Al on the C site in 4H-silicon carbide (at the 2b Wyckoff position with 4 Si nearest neighbours, average distance 1.88 Å) was studied in DFT-HSE06 (remark: this charge state isn't settled), where its minimum Al–C interatomic distance in charge state +5 equals 1.97 Å, its displacement of Al from the lattice site in charge state +5 equals 1.61 Å, its minimum Al–C interatomic distance in charge state +4 equals 2.00 Å, its displacement of Al from the lattice site in charge state +4 equals 1.55 Å, its minimum Al–C interatomic distance in charge state +3 equals 2.06 Å and its displacement of Al from the lattice site in charge state +3 equals 1.44 Å.